Computed values

At the DFT-HSE06 level, double perovskite Cs2AgAuCl6 in #139 shows a computed least direct gap of 1.13 eV, a computed band gap with spin-orbit coupling of 1.07 eV and a computed least direct gap with spin-orbit coupling of 1.18 eV.